{"formula": "sulfur adatom on a clean tungsten (110) surface", "case": "coverage of 0.88 nm⁻²", "xc": "rev-vdW-DF2", "shortest interfacial S-W bond, adsorbate S to substrate W [angstrom]": 2.40}